Calculated properties

interstitial H near the interfaces of the Si(110)/SiO2/HfO2 stack, 3.4 Å deep in the Si from interface 1, upper Si(110) surface facing SiO2, bonds to 2 Si at charge +1 vs. 1 Si at charge -1 / HSE (remark: one site in one model) / total spin magnetic moment (q = 0) 1 Bohr magnetons / shortest bond length of the H atom, to Si, charge state 0 1.579 Å / IAO atomic charge of H for the defect in charge state 0 -0.10 e / maximum Hirshfeld spin moment on a single atom (Si), charge state 0 0.34 Bohr magnetons
Al on Hf's site near the interface of monoclinic HfO2(001) on amorphous SiO2, 0.6 Å into monoclinic HfO2 from interface 2, site bonded to 7 O / HSE (remark: one site in one model) / total spin magnetic moment (q = 0) 1 Bohr magnetons / shortest bond length of the Al atom, to O, charge state 0 1.719 Å / IAO atomic charge of Al for the defect in charge state 0 1.32 e / maximum Hirshfeld spin moment on a single atom (O), charge state 0 0.49 Bohr magnetons
interstitial oxygen near the interface between amorphous HfO2 and the underlying amorphous Al2O3, a-Al2O3 side, 1.7 Å from interface 1, nearest neighbors 2 Al and 1 Hf (q = +2), 3 Al (q = -2) / HSE (remark: one site in one model; its depth differs with its charge) / total spin magnetic moment (q = -2) 0.00 Bohr magnetons / shortest bond length of the O atom, to Al, charge state -2 1.780 Å / IAO atomic charge of O for the defect in charge state -2 -0.92 e
S_N at a two-Si-backed N dangling-bond site near the interface of Si3N4 with the polar faces of GaN, GaN(000-1)/a-Si3N4, N face, interface 2, distance 2.5 Å into a-Si3N4 / HSE (remark: one site in one model) / total spin magnetic moment (q = -1) 1 Bohr magnetons / shortest bond length of the S atom, to Si, charge state -1 2.142 Å / IAO atomic charge of S for the defect in charge state -1 -0.43 e / maximum Hirshfeld spin moment on a single atom (Si), charge state -1 0.43 Bohr magnetons
interstitial oxygen near the interface between amorphous La2O3 and the underlying amorphous SiO2, 2.0 Å into the amorphous SiO2 from interface 1, bonded to 1 La + 1 O + 1 Si at charge 0, bonded to 2 Si at charge -2 / HSE (remark: one site in one model) / total spin magnetic moment (q = -2) 0.00 Bohr magnetons / shortest bond length of the O atom, to Si, charge state -2 1.622 Å / IAO atomic charge of O for the defect in charge state -2 -0.93 e
Ge dangling bond (backed by three Si) with N in place of the Ge near the interface of SiO2 on relaxed Si0.75Ge0.25(001), z = 0.6 Å into Si0.75Ge0.25, with z = 0 at interface 2 / HSE (remark: one site in one model) / total spin magnetic moment (q = -1) 1 Bohr magnetons / shortest bond length of the N atom, to Si, charge state -1 1.655 Å / IAO atomic charge of N for the defect in charge state -1 -1.10 e / maximum Hirshfeld spin moment on a single atom (Si), charge state -1 0.45 Bohr magnetons
C-site vacancy in the interface region of SiO2 on a 4H-SiC(11-20) substrate, interface 1, 2.3 Å deep in SiC (4H polytype), site with Si coordination number 4 / HSE (remark: one site in one model; the carrier is trapped on other atoms nearby; involves a charge that breaks a bond of the interface's own) / total spin magnetic moment (q = +1) 1 Bohr magnetons / R_min(Si-Si) across the vacancy (charge +1) 3.05 Å / maximum Hirshfeld spin moment on a single atom (C), charge state +1 0.56 Bohr magnetons
O atom in an interstitial position near the boundary between orthorhombic Hf0.5Zr0.5O2(100) and amorphous Al2O3, 0.6 Å into the orthorhombic Hf0.5Zr0.5O2 from interface 1, bonded to 1 Al + 1 Hf + 1 O + 1 Zr at charge +2, bonded to 1 Al + 1 Hf + 1 Zr at charge -2 / HSE (remark: one site in one model; the defect moves or rebonds away from this site) / total spin magnetic moment (q = -1) 1 Bohr magnetons / shortest bond length of the O atom, to Al, charge state -1 1.838 Å / IAO atomic charge of O for the defect in charge state -1 -0.78 e / maximum Hirshfeld spin moment on a single atom (O), charge state -1 0.62 Bohr magnetons
interstitial H near the interface of amorphous Al2O3 on SnO(001), depth 0.0 Å in SnO from interface 1, O-bonded (1) at charge +1, Sn-bonded (1) at charge -1 / HSE06+D3(BJ) (remark: one site in one model; the H stays a proton, with its electrons on the stack's own atoms) / total spin magnetic moment (q = 0) 1 Bohr magnetons / shortest bond length of the H atom, to O, charge state 0 0.975 Å / IAO atomic charge of H for the defect in charge state 0 0.39 e / maximum Hirshfeld spin moment on a single atom (Sn), charge state 0 0.26 Bohr magnetons
an O vacancy near the interface of amorphous Al2O3 on monolayer MoS2, 2.6 Å into the amorphous Al2O3 from interface 2, at a site bonded to 3 Al / HSE06+D3(BJ) (remark: one site in one model) / total spin magnetic moment (q = +1) 1 Bohr magnetons / R_min(Al-Al) across the vacancy (charge +1) 2.96 Å / maximum Hirshfeld spin moment on a single atom (Al), charge state +1 0.38 Bohr magnetons
interstitial H near the interface of GeO2 on Ge(110), 1.8 Å into the amorphous GeO2 from interface 2, bonded to 1 O at charge +1, bonded to 1 O at charge -1 / HSE (remark: one site in one model; the H stays a proton, with its electrons on the stack's own atoms) / total spin magnetic moment (q = -1) 0.00 Bohr magnetons / shortest bond length of the H atom, to O, charge state -1 0.975 Å / IAO atomic charge of H for the defect in charge state -1 0.34 e
N substituting for O, with H added, near the a-Al2O3/a-InGaZnO4 interface, 2.7 Å from interface 2 on the amorphous InGaZnO4 side / HSE (remark: one site in one model; the passivant doesn't stay bonded at the defect) / total spin magnetic moment (q = +5) 1 Bohr magnetons / maximum Hirshfeld spin moment on a single atom (N), charge state +5 0.49 Bohr magnetons
O_i near the amorphous-Al2O3/β-Ga2O3(-201) heterointerface, 4.2 Å into the β-Ga2O3 from interface 1, bonded to 2 O at charge +2, bonded to 3 Ga at charge -2 / HSE (remark: one site in one model; its depth differs with its charge) / total spin magnetic moment (q = +1) 1 Bohr magnetons / nearest-neighbour distance of the O atom (O–O), q = +1 1.295 Å / IAO atomic charge of O for the defect in charge state +1 -0.14 e / maximum Hirshfeld spin moment on a single atom (O), charge state +1 0.49 Bohr magnetons
oxygen-vacancy–hydrogen complex near the interface of Al2O3-capped GaN(0001), GaN(0001)/a-Al2O3, Ga face, interface 1, distance 1.1 Å into a-Al2O3 / HSE (remark: one site in one model) / total spin magnetic moment (q = +1) 0.00 Bohr magnetons / shortest bond length of the H atom, to Ga, charge state +1 1.617 Å / IAO atomic charge of H for the defect in charge state +1 -0.17 e
N_O near the a-Al2O3/a-InGaZn4O7 interface, 4-coordinated site (all Al) in amorphous Al2O3, 2.3 Å away from interface 1 / HSE (remark: one site in one model) / total spin magnetic moment (q = +4) 1 Bohr magnetons / shortest bond length of the N atom, to O, charge state +4 1.301 Å / IAO atomic charge of N for the defect in charge state +4 0.15 e / maximum Hirshfeld spin moment on a single atom (N), charge state +4 0.54 Bohr magnetons
isolated O atom on free-standing pristine single-layer 1H-WSe2, at the penetration transition state / r2SCAN+rVV10 (remark: the highest hop lies on one face, not in the crossing) / total magnetic moment μ_tot (spin contribution) 0.00 Bohr magnetons
interstitial H near the interface of nitrided SiO2 on Si(110), 0.5 Å from interface 1 in a-SiO2, bonded to 1 N for q = +1 and to 1 Si for q = -1 / HSE (remark: one site in one model) / total spin magnetic moment (q = -1) 0.00 Bohr magnetons / shortest bond length of the H atom, to Si, charge state -1 1.511 Å / IAO atomic charge of H for the defect in charge state -1 -0.19 e
V_As–2H complex near the Al2O3/As-terminated In0.5Ga0.5As(001) interface, at a depth of 1.1 Å in In0.5Ga0.5As, measured from interface 1 between its upper As-terminated (001) face and Al2O3 / HSE (remark: one site in one model) / total spin magnetic moment (q = +1) 0.00 Bohr magnetons
substrate-free 1L 2H-MoTe2 with one Fe adatom / HSE (remark: the same atoms are lower as another defect; the spin is unsure; such sites, shapes and spins missed their lab check) / μ_spin, net, at charge 0 4 Bohr magnetons
V_O–S complex near the a-HfO2/a-In2O3 interface, 5.4 Å from interface 1 on the amorphous HfO2 side / HSE (remark: one site in one model; the defect moves or rebonds away from this site; its depth differs with its charge) / total spin magnetic moment (q = +6) 0.00 Bohr magnetons / shortest bond length of the S atom, to O, charge state +6 1.494 Å / IAO atomic charge of S for the defect in charge state +6 1.75 e
Al vacancy near the interface of SiO2 on polar Al0.25Ga0.75N surfaces, 0.6 Å into the Al0.25Ga0.75N from interface 1, the metal face, (0001), of Al0.25Ga0.75N against SiO2, at a site bonded to 3 N + 1 O / HSE (remark: one site in one model) / total spin magnetic moment (q = -2) 1 Bohr magnetons / min. N-O distance across vacancy (charge state -2) 2.90 Å / maximum Hirshfeld spin moment on a single atom (N), charge state -2 0.76 Bohr magnetons
substitutional N on the O site near the interface of Al2O3 on Al0.25Ga0.75N(0001), a-Al2O3/Al0.25Ga0.75N(0001) (Ga face) interface 1, site in the a-Al2O3 1.0 Å from the interface, 2 Al + 1 Ga neighbours / HSE (remark: one site in one model) / total spin magnetic moment (q = 0) 1 Bohr magnetons / shortest bond length of the N atom, to Al, charge state 0 1.909 Å / IAO atomic charge of N for the defect in charge state 0 -0.67 e / maximum Hirshfeld spin moment on a single atom (N), charge state 0 0.78 Bohr magnetons
an O vacancy near the interface of Al2O3 on In-terminated InP(001), 5.8 Å into the amorphous Al2O3 from interface 1, the upper cation-terminated (001) face of InP against Al2O3, at a site bonded to 3 Al / HSE (remark: one site in one model) / total spin magnetic moment (q = +2) 0.00 Bohr magnetons / R_min(Al-Al) across the vacancy (charge +2) 3.40 Å
V_O near the Al2SiO5/GaN(0001) interface, 4.0 Å from interface 1 into the amorphous Al2SiO5, Ga-polar (0001) GaN/Al2SiO5 interface, site with 2 Al + 1 Si neighbours / HSE (remark: one site in one model) / total spin magnetic moment (q = +2) 0.00 Bohr magnetons / R_min(Al-Al) across the vacancy (charge +2) 2.99 Å
arsenic atom replacing selenium in a free-standing GaSe monolayer / HSE (remark: such sites, shapes and spins missed their lab check) / μ_spin, net, at charge -1 0.0 Bohr magnetons / d(As–Ga) to the nearest neighbour at q = -1 2.42 Å / Bader charge of the As atom in charge state -1 -0.65 e